Simulation summary

Q: What does r2SCAN+rVV10 give for the reaction O-H* + MoO2Cl2 → O-MoO2Cl* + HCl at a full inhibitor layer of butylphosphonic acid (bound by BuPO3H2 + OH* → PC4H10O3* + H2O; 3.4 per nm²), less one molecule per cell, on amorphous SiO2 with 4.1 OH per nm² (1.45 nm² cell) (remark: an unconfirmed saddle; one patch of a glass that a learned potential made; the slab has a lower form)?
A: The Bader charge of the reacting O atom at the transition state is -1.45 e, the Bader charge of the reacting H atom at the transition state is 0.49 e, the Bader charge of the reacting Mo atom at the transition state is 2.63 e and the Bader charge of the reacting Cl atom at the transition state is -0.53 e.